Computed values

* MnFe₂Ga [P4/mmm]: DFT (PBEsol) (remark: not the ground state) density of states within about 0.4 eV of the Fermi energy 0.934 states/eV per atom, spin polarization near the Fermi level -4.86 %, largest local spin magnetic moment μ_spin 2.655 μB
* AuCu3-type PuAl₃, (001) plane strained biaxially by +4.5%: vdW-DF-cx+SOC density of states within about 0.4 eV of the Fermi energy 1.162 states/eV per atom, largest local spin magnetic moment μ_spin 4.683 μB, maximum absolute local orbital moment 1.978 μB
* InSb [Cmcm]: r2SCAN+D4 density of states within about 0.4 eV of the Fermi energy 0.377 states/eV per atom
* CaY2Au2AgIn3 [Ima2]: DFT-LDA density of states within about 0.4 eV of the Fermi energy 0.473 states/eV per atom
* Ca₃TaTi₂O₉ [P3̄m1]: r2SCAN meta-GGA density of states within about 0.4 eV of the Fermi energy 0.198 states/eV per atom
* ZrV₂SnSe₈ [P3̄m1], magnetic ordering: ferromagnetic: r2SCAN+D3(BJ) density of states within about 0.4 eV of the Fermi energy 0.432 states/eV per atom, spin polarization near the Fermi level 71.68 %, largest local spin magnetic moment μ_spin 1.494 μB
* PuTl₃ [Pm3̄m], +4.5% biaxial strain parallel to (111), zero out-of-plane strain: DFT-LDA density of states within about 0.4 eV of the Fermi energy 1.938 states/eV per atom, ΔE vs. the undeformed cell 41.61 meV/atom, average in-plane stress (tensile positive) 5.204 GPa
* Cr₅Ge₃C [P6₃/mcm], -3.6% axial strain in the [0001] direction: DFT (PBEsol) density of states within about 0.4 eV of the Fermi energy 1.056 states/eV per atom, spin polarization near the Fermi level -1.41 %, largest local spin magnetic moment μ_spin 0.189 μB, ΔE vs. the undeformed cell 12.02 meV/atom, σ (uniaxial, tension positive) -7.804 GPa